Task: estimate the DFT-PBE result for the (1 0 0) surface plane of orthorhombic Ag₃Cl₂Br (Immm) (8.0 Å thick).
Answer: mean distance to the nearest neighbour 2.664 Å, distance between the film's outermost nuclei 6.329 Å and shortest distance between two atoms 2.627 Å

Q: What does DFT-PBEsol give for the (0 1 0) surface plane of orthorhombic CoRh (Amm2) (5.5 Å thick)?
A: The mean distance to the nearest neighbour is 2.450 Å, the distance between the film's outermost nuclei is 3.737 Å and the shortest distance between two atoms is 2.375 Å.

Q: What does DFT-r2SCAN give for the (111) surface of cubic K2PtBr6 (Fm-3m) (18.3 Å film)?
A: The mean distance to the nearest neighbour is 2.723 Å, the distance between the film's outermost nuclei is 14.83 Å and the shortest distance between two atoms is 2.482 Å.

Task: estimate the DFT-PBEsol result for the (1 1 0) surface plane of tetragonal NiPtMnFe₃ (P4mm) (3.6 Å thick).
Answer: mean distance to the nearest neighbour 2.419 Å, distance between the film's outermost nuclei 1.980 Å and shortest distance between two atoms 2.318 Å